SiGe (space group P1) by Tersoff (force field) → average volume per atom 19.5 Å3/atom